r2SCANh run on Ag2CoS4Sn [I-4, No. 82] finished: net spin moment = 0.00 Bohr magnetons per atom
DD-RSH-CAM run on VNbO5 [P4/nmm] finished: strong-absorption onset (α = 10 μm⁻¹) = 5.173 eV, reflectivity R(λ = 589 nm) = 13.14 %, refractive index at 589 nm = 2.137, extinction coefficient at 589 nm = 0.000, refractive index at 193 nm = 2.805, extinction coefficient at 193 nm = 1.137